Calculated properties

Formula; Symmetry; Theory; Result
AgS2O6F2; P-1; r2SCAN+rVV10; "elastic constant (C11) 57.9 GPa; elastic constant (C12) 9.4 GPa; elastic constant (C13) 13.7 GPa; elastic constant (C22) 30.7 GPa; elastic constant (C23) 12.7 GPa; elastic constant (C33) 28.6 GPa"
CrFe3Ir12; P4/mmm; r²SCAN; "elastic constant (C11) 463 GPa; elastic constant (C12) 226 GPa; elastic constant (C13) 228 GPa; elastic constant (C33) 466 GPa; elastic constant (C44) 222 GPa; elastic constant (C66) 230 GPa"
TlAgTeO3; Iba2; r2SCAN+rVV10; "elastic constant (C44) 8.2 GPa; elastic constant (C55) 15.0 GPa; elastic constant (C66) 8.7 GPa"
MgNb2Rh3Bi3; Cc; r²SCAN; elastic constant (C46) -1.4 GPa
Nb3InC; Cmcm; r²SCAN; "elastic constant (C44) 48.0 GPa; elastic constant (C55) 70.3 GPa; elastic constant (C66) 112 GPa"
Bi2SnS4; Pnma; r2SCAN+rVV10; "elastic constant (C11) 50.8 GPa; elastic constant (C12) 26.1 GPa; elastic constant (C13) 9.3 GPa; elastic constant (C22) 91.6 GPa; elastic constant (C23) 37.4 GPa; elastic constant (C33) 70.1 GPa"
Hf2CTe; P63/mmc; r²SCAN; "elastic constant (C11) 275 GPa; elastic constant (C12) 78.7 GPa; elastic constant (C13) 88.4 GPa; elastic constant (C33) 295 GPa; elastic constant (C44) 114 GPa"
Hf2S3; R-3; r²SCAN; elastic constant (C15) 4.4 GPa
MgMn2B6; Immm; r²SCAN; "elastic constant (C11) 398 GPa; elastic constant (C12) 56.4 GPa; elastic constant (C13) 80.9 GPa; elastic constant (C22) 244 GPa; elastic constant (C23) 205 GPa; elastic constant (C33) 359 GPa"
HoPtAl; Pnma; r²SCAN; "elastic constant (C11) 174 GPa; elastic constant (C12) 91.9 GPa; elastic constant (C13) 98.1 GPa; elastic constant (C22) 198 GPa; elastic constant (C23) 98.9 GPa; elastic constant (C33) 181 GPa"
Ru3Ir; P63/mmc; r²SCAN; "elastic constant (C11) 630 GPa; elastic constant (C12) 208 GPa; elastic constant (C13) 196 GPa; elastic constant (C33) 712 GPa; elastic constant (C44) 176 GPa"
Sb3O4Cl; P2/c; r²SCAN; "elastic constant (C44) 15.6 GPa; elastic constant (C55) 17.2 GPa; elastic constant (C66) 14.3 GPa; elastic constant (C15) 7.7 GPa; elastic constant (C25) 1.1 GPa; elastic constant (C35) 3.8 GPa"
Cu3TiO4; C2/m; r2SCAN+U; "elastic constant (C44) 45.7 GPa; elastic constant (C55) 14.5 GPa; elastic constant (C66) 26.7 GPa; elastic constant (C15) 39.2 GPa; elastic constant (C25) 8.6 GPa; elastic constant (C35) 15.3 GPa"
WMo4Al; C2/m; r²SCAN; "elastic constant (C11) 393 GPa; elastic constant (C12) 165 GPa; elastic constant (C13) 168 GPa; elastic constant (C22) 435 GPa; elastic constant (C23) 153 GPa; elastic constant (C33) 389 GPa"
Li4PdSnO6; C2; r²SCAN; "elastic constant (C11) 239 GPa; elastic constant (C12) 72.6 GPa; elastic constant (C13) 45.3 GPa; elastic constant (C22) 218 GPa; elastic constant (C23) 41.7 GPa; elastic constant (C33) 183 GPa"
LaRh3P2; C2/m; r²SCAN; "elastic constant (C11) 279 GPa; elastic constant (C12) 116 GPa; elastic constant (C13) 134 GPa; elastic constant (C22) 253 GPa; elastic constant (C23) 134 GPa; elastic constant (C33) 246 GPa"
V2MnIr; F-43m; r²SCAN; "elastic constant (C11) 319 GPa; elastic constant (C12) 133 GPa; elastic constant (C44) 120 GPa"
Ru2MnSb; Fm-3m; r²SCAN; "elastic constant (C11) 328 GPa; elastic constant (C12) 153 GPa; elastic constant (C44) 122 GPa"
Mn2CrV3(PO4)6; P1; r2SCAN+U; "elastic constant (C44) 67.9 GPa; elastic constant (C55) 59.6 GPa; elastic constant (C66) 62.0 GPa; elastic constant (C14) 0.0 GPa; elastic constant (C15) -2.2 GPa; elastic constant (C16) -1.8 GPa"
AlNb4Te8; R3m; r2SCAN+rVV10; "elastic constant (C11) 102 GPa; elastic constant (C12) 46.3 GPa; elastic constant (C13) 36.4 GPa; elastic constant (C33) 112 GPa; elastic constant (C44) 25.5 GPa; elastic constant (C14) -4.8 GPa"
La2CuSbS6; P21/c; r²SCAN; "elastic constant (C44) 41.3 GPa; elastic constant (C55) 28.1 GPa; elastic constant (C66) 20.4 GPa; elastic constant (C15) 5.3 GPa; elastic constant (C25) 3.9 GPa; elastic constant (C35) -0.4 GPa"
PtAu2Sn2Ge2; C2/m; r²SCAN; "elastic constant (C44) 33.6 GPa; elastic constant (C55) 40.5 GPa; elastic constant (C66) 33.5 GPa; elastic constant (C15) -13.1 GPa; elastic constant (C25) 6.9 GPa; elastic constant (C35) -11.0 GPa"
ZnSnAs2; P-4m2; r2SCAN+rVV10; "elastic constant (C11) 121 GPa; elastic constant (C12) 26.4 GPa; elastic constant (C13) 49.9 GPa; elastic constant (C33) 95.2 GPa; elastic constant (C44) 47.3 GPa; elastic constant (C66) 24.2 GPa"
Mo2Co3Rh3; Pm; r²SCAN; "elastic constant (C11) 460 GPa; elastic constant (C12) 126 GPa; elastic constant (C13) 159 GPa; elastic constant (C22) 452 GPa; elastic constant (C23) 169 GPa; elastic constant (C33) 422 GPa"